Calculations on AlFe2YSr2O7 (Ima2, No. 46) with r²SCAN+U and HSE06 yield a frequency of the strongest IR mode of 819 cm⁻¹, an intensity of the strongest infrared line of 1016 km/mol, a total IR intensity of 8968 km/mol and a highest polar LO phonon frequency of 875 cm⁻¹.